First-principles data

zinc blende GaN co-doped with 8.33% Mg and 8.33% Si on the cation sites (zero stress, one Ga40Mg4Si4N48 special quasirandom structure (SQS)) was studied in r2SCAN+rVV10, where its V per cation equals 22.41 Å^3.
yttrium-doped wurtzite Al0.75Sc0.25N (8.33% of cation sites) ((0001) film, +1% biaxial strain, one Al32Sc12Y4N48 SQS, lowest-barrier unconstrained switching path found, 48 f.u.) was studied in r2SCAN+rVV10, where its average volume per cation in the transition-state structure equals 23.78 Å^3, its axial ratio c/a of the saddle-point configuration equals 1.506 and its calculated E_gap (at the transition state) equals 3.0 eV.
titanium-doped HfO2 in the polar Pca2_1 phase, Ti on 6.25% of cation sites (ε = -3% (biaxial), (001) film, Hf30Ti2O64 SQS supercell, uniform P reversal along the tetragonal-mediated path) was studied in r2SCAN+rVV10 (remark: the tetragonal structure is no minimum here, so the path may pass by others), where its average volume per cation in the transition-state structure equals 31.47 Å^3 and its calculated E_gap (at the transition state) equals 3.4 eV.
antipolar orthorhombic (Pbca) Hf0.5Zr0.5O2 with Sc on 12.5% of the cation sites and compensating vacancies on 3.12% of the O sites (stress-free, one quasi-random Hf14Zr14Sc4O62 cell) was studied in r2SCAN+rVV10, where its V per cation equals 33.27 Å^3.
Within r2SCAN+rVV10, polar orthorhombic (Pca21) Hf0.5Zr0.5O2 with Cd on 9.38% of the cation sites and compensating vacancies on 4.69% of the O sites (stress-free, one quasi-random Zr15Hf14Cd3O61 cell, lowest unconstrained path found for polarization reversal in 32 formula units) (remark: the polar phase is strongly distorted; a more distorted form of the stress-free polar phase is lower; the saddle is unconfirmed) is found to have an average volume per cation in the transition-state structure of 33.94 Å^3 and a calculated E_gap (at the transition state) of 3.8 eV.
centrosymmetric orthorhombic Hf0.5Zr0.5O2 (Pbcn) (-3% biaxial strain relative to the polar phase's (001) plane, lowest-energy orientation for this phase, one Hf16Zr16O64 SQS cell) was studied in r2SCAN+rVV10, where its V per cation equals 36.05 Å^3 and its mean in-plane stress (tensile positive) equals -6.4 GPa.
wurtzite ZnO with Na on 4.17% of the cation sites and Sc on 4.17% of the cation sites (stress-free, one quasi-random Zn44Na2Sc2O48 cell, lowest unconstrained path found for polarization reversal in 48 formula units) was studied in r2SCAN+rVV10, where its average volume per cation in the transition-state structure equals 24.18 Å^3, its axial ratio c/a of the saddle-point configuration equals 1.573 and its calculated E_gap (at the transition state) equals 1.4 eV.
P42/nmc tetragonal Hf0.5Zr0.5O2 containing 6.25% silicon on the metal sites (-3% biaxial strain relative to the polar phase's (111) plane, lowest-energy orientation for this phase, one Hf15Zr15Si2O64 SQS cell) was studied in r2SCAN+rVV10 (remark: the tetragonal cell is distorted, and is tetragonal only on average), where its V per cation equals 33.31 Å^3 and its mean in-plane stress (tensile positive) equals -2.0 GPa.
cadmium-doped wurtzite ZnO (33.3% of cation sites) (zero stress, one Zn32Cd16O48 special quasirandom structure (SQS)) was studied in r2SCAN+rVV10, where its V per cation equals 25.97 Å^3, its axial ratio equals 1.596 and its mean wurtzite internal parameter u equals 0.3827.
Within r2SCAN+rVV10, wurtzite GaN with Sc on 37.5% of the cation sites (stress-free, one quasi-random Ga30Sc18N48 cell, lowest unconstrained path found for polarization reversal in 48 formula units) is found to have an average volume per cation in the transition-state structure of 25.04 Å^3, an axial ratio c/a of the saddle-point configuration of 1.554 and a calculated E_gap (at the transition state) of 2.6 eV.
Within r2SCAN+rVV10, polar o-HfO2 with 3.12% of the cations replaced by Sr and 1.56% of the O sites left vacant as compensation ((001) film, -1% biaxial strain, one Hf31SrO63 SQS, lowest-barrier unconstrained switching path found, 32 f.u.) is found to have an average volume per cation in the transition-state structure of 32.95 Å^3 and a calculated E_gap (at the transition state) of 4.3 eV.
neodymium-doped wurtzite GaN (4.17% of cation sites) (zero stress, one Ga46Nd2N48 special quasirandom structure (SQS)) was studied in r2SCAN+rVV10, where its V per cation equals 23.22 Å^3, its axial ratio equals 1.625 and its mean wurtzite internal parameter u equals 0.3773.
polar orthorhombic (Pca21) Hf0.5Zr0.5O2 with Lu on 6.25% of the cation sites and compensating vacancies on 1.56% of the O sites ((001) film at +2% biaxial strain, one quasi-random Hf15Zr15Lu2O63 cell) was studied in r2SCAN+rVV10, where its V per cation equals 34.70 Å^3, its average polar distortion amplitude per anion, measured from the fluorite positions equals 0.253 Å and its mean in-plane stress (tensile positive) equals 8.2 GPa.
Within r2SCAN+rVV10, magnesium-doped wurtzite ZnO (66.7% of cation sites) ((0001)-oriented film at +1% biaxial strain, single Mg32Zn16O48 special quasirandom structure) is found to have a V per cation of 23.58 Å^3, an axial ratio of 1.529, a mean wurtzite internal parameter u of 0.3948 and a mean in-plane stress (tensile positive) of 1.7 GPa.
NaCl-type GaN with Y substituting 50% of the cations (zero stress, one Ga24Y24N48 special quasirandom structure (SQS)) was studied in r2SCAN+rVV10, where its V per cation equals 25.70 Å^3.
Within r2SCAN+rVV10, ZrO2 in the polar orthorhombic phase (space group Pca2_1, No. 29) with uncompensated V_O on 3.12% of O sites (epitaxial (001) film, in-plane biaxial strain of 0%, Zr32O62 supercell) is found to have a V per cation of 33.77 Å^3, an average polar distortion amplitude per anion, measured from the fluorite positions of 0.308 Å and a mean in-plane stress (tensile positive) of 0.0 GPa.